Simulation summary

intermetallic MgGa2 (No. 139), (110) surface, slab thickness = 10.7 Å by r²SCAN+SOC -> work function 3.78 eV
orthorhombic KNbO3 by HSE -> theoretical widest gap near the Fermi level 3.607 eV, theoretical gap between filled and empty levels 3.607 eV
intermetallic ScMnRh2 (No. 225), Au replacing Rh (Au_Rh), 1 in every 16 substituted by HSE (remark: doubtful) -> net spin moment of the cell 38.79 μB
intermetallic TaCo2Al5 (No. 139), (100) surface, slab thickness = 7.8 Å by PBEsol+DMFT -> largest lasting moment of a d shell in the paramagnet 0.373 μB, largest instantaneous moment of a d shell 1.385 μB, mass enhancement of the quasiparticles 1.286
intermetallic YPd3Au4 (No. 139), (100) surface, slab thickness = 10.2 Å by r²SCAN -> surface energy 1.21 J/m²
intermetallic FeAl6 (No. 63), Sc replacing Al (Sc_Al) (site 2 of 3), 1 in every 24 substituted by HSE -> density of states within about 0.4 eV of the Fermi level 0.248 states/eV per atom
barium zirconium phosphide (BaZrP2) (No. 166), (11-20) surface, slab thickness = 3.9 Å by r²SCAN+SOC -> electron affinity 2.63 eV
lanthanum rhodium aluminum germanide (La2RhAl4Ge2) (No. 12), neutral interstitial H (H_i), 36 atoms per supercell by HISS -> density of states within about 0.4 eV of the Fermi level 0.288 states/eV per atom
platinum sulfide (PtS2) (No. 166), 2D slab, thickness of 2 layers by HSE06+D3 -> mean distance to the nearest neighbour 2.369 Å, height between the outermost atoms 8.048 Å, mean spacing of the layers 5.594 Å
vanadium cobalt silicide (VCoSi) (No. 166) by r²SCAN (remark: doubtful: the gap is so narrow that the bands may be inverted) -> hole mass (harmonic mean over directions) 1.274 m_e
intermetallic Ta2Mo (No. 164) by DFT-LDA -> density of states within about 0.2 eV of the Fermi level 0.978 states/eV per atom
Sr5N2Se2 (No. 12) by MACE-MPA-0 (machine-learned potential) -> shear modulus (Hill average) 22.50 GPa, Young's modulus (Hill average) 57.60 GPa, Poisson's ratio (Hill average) 0.280, longitudinal speed of sound in a polycrystal 4.173 km/s, transverse speed of sound in a polycrystal 2.306 km/s, elastic Debye temperature 254.3 K
Cu2Te2O5Cl2 (P-4), S substituting for Cl, 25% S by GGA-PBEsol (remark: not the ground state) -> net spin moment of the cell 3 μB, largest spin moment on one atom 0.562 μB
intermetallic FeMn4CoPt4 (No. 38) by PET-OMat-S (machine-learned potential) -> energy of formation -0.12 eV per atom
chalcopyrite CdSnAs2 (No. 122), Rh replacing Sn (Rh_Sn), 1 in every 8 substituted by HSE (remark: doubtful: it includes the strain energy of another functional's geometry) -> substitution energy 1.19 eV
Sr2PdGa10 (I4/mmm), (101) surface, 12.9 Å film by r²SCAN (remark: doubtful) -> density of states within about 0.2 eV of the Fermi level 0.304 states/eV per atom
Sc2Ti2CBi2 (I4/mmm), (001) surface, 7.4 Å film by GGA-PBEsol -> work function 3.13 eV
BiSO3F (P21/m), (100) surface, 9.1 Å film by HSEsol+SOC -> theoretical smallest direct gap 3.984 eV
TiV2NiSi2 (R-3m) by GGA-PBEsol -> density of states within about 0.4 eV of the Fermi level 1.075 states/eV per atom
Fe7Co2 (P-3m1) by PET-OMat-S (machine-learned potential) -> volume 11.5 Å³ per atom
barium bismuth oxide (Ba3BiO) (No. 166), Si replacing Bi (Si_Bi), 1 in every 7 substituted by optB88-vdW -> density of states within about 0.4 eV of the Fermi level 0.452 states/eV per atom
intermetallic Pt2AuSn4, (0001)-cut slab, slab thickness of about 9 Å, surface indexed in the ordered cell by HSE -> theoretical band gap 0.00 eV
yttrium aluminum sulfide (Y4AlS3) (No. 65), neutral Y vacancy (V_Y) (next to 2 Al and 4 S), 32 atoms per supercell by r²SCAN+SOC -> density of states within about 0.4 eV of the Fermi level 0.343 states/eV per atom
RbKPdBr4 (Pmmm), I substituting for Br, 1 in 16 by GGA-PBEsol -> substitution energy 0.36 eV
MgNi2H3 (Cmce), (110) surface, 4.0 Å film by HSE -> density of states within about 0.2 eV of the Fermi level 0.119 states/eV per atom
HgPo (No. 152), Ga replacing Hg (Ga_Hg), 1 in every 12 substituted by PET-MAD-S 1.6 (machine-learned potential) -> substitution energy -0.28 eV
chromium titanium hafnium nitride (CrTiHfN3) (No. 156), neutral Hf vacancy (V_Hf), 24 atoms per supercell by M06-SX (remark: not the ground state) -> largest spin moment on one atom 2.955 μB
Cs2MnF2Cl4 (No. 139), (100) surface, slab thickness = 13.8 Å by r²SCAN -> net moment 0.33 μB per atom
intermetallic Co4Ni (No. 71), (001) surface, slab thickness = 12.2 Å by r²SCAN -> work function 4.33 eV
NiB2O4 (No. 15), Br replacing O (Br_O) (site 1 of 2), 12.5% Br-doped by TASK (remark: not the ground state) -> net spin moment of the cell 3.002 μB, largest spin moment on one atom 1.417 μB
W2C (P-31m), Ti substituting for W, 1 in 18 by r²SCAN -> lattice constant a 5.219 Å, lattice constant c 4.754 Å, mean distance from the doped site to its 3 nearest neighbours 2.111 Å, change in volume per atom -0.078 %
barium strontium gallium oxide (Ba2SrGaO) (No. 123) by SevenNet-l3i5 (machine-learned potential) -> bulk modulus 28 GPa